Crystal & System & Functional & Remark & Isotropic hyperfine coupling constant of ¹⁷⁷Hf [MHz] & Axial part (A∥ − A$_{iso}$)/2 of the ¹⁷⁷Hf hyperfine tensor [MHz] \\
\hline
m-hafnia & (F$_{\mathrm{O}}$ + S$_{\mathrm{O}}$) complex, charge 0, spin 1/2, on the O site with 3 Hf at a mean 2.08 Å and the O site with 3 Hf at a mean 2.08 Å, about C1 symmetry, nucleus: Hf with 7 O at 2.05 to 2.27 Å, 3.49 Å from the atom with the most spin & HSE06 hybrid DFT & hardly checked against measurements for such a metal; this charge is never the stable one; the orbital term is left out, and may be large; the isotropic part lacks core polarization & 9.96 & -0.38 \\